DFT results

bilayer ZnC4H2O4(H2O)2
functional: r2SCAN+rVV10
reversible work of separation per unit interface area: 0.613 J/m^2
shear stiffness: 52.9 GPa/nm
vdW gap between facing atomic planes: 0.702 angstrom

P63/mmc NiAs(10-10) on Fm-3m ZrN(100)
functional: r2SCAN+rVV10
work of separation (WoS): 1.72 J/m^2
minimum atom–atom distance between film and substrate: 2.69 angstrom
Φ(NiAs) − Φ(ZrN): 2.89 eV

Au(111) on HfO2(100) (polar orthorhombic hafnia structure)
functional: r2SCAN+rVV10
interface spacing: 2.32 angstrom

tetragonal ZrS(001) deposited on fcc Cu(100), coincidence cell 2
functional: r2SCAN+rVV10
work of separation (WoS): 1.37 J/m^2
minimum atom–atom distance between film and substrate: 2.28 angstrom
Φ(ZrS) − Φ(Cu): -1.25 eV

bilayer with MoSSe on top of MoSi2N4
functional: r2SCAN+rVV10 with HSE06 band edges
remark: this method failed a lab check: barrier for holes
hole barrier from MoSi2N4 into MoSSe: -0.427 eV

body-centered cubic Li(100) deposited on rhombohedral perovskite LaCuO3(01-12)
functional: r2SCAN+rVV10
minimum atom–atom distance between film and substrate: 1.75 angstrom

ordered Ba0.5Sr0.5Pb3 (R3m, #160), (10-14) slab
functional: DFT (r2SCAN)
E_surf: 0.47 J/m^2

cubic NiAl(110) deposited on tetragonal BiOBr(001)
functional: r2SCAN+rVV10
remark: this method failed a lab check: work of separation
work of separation (WoS): 0.270 J/m^2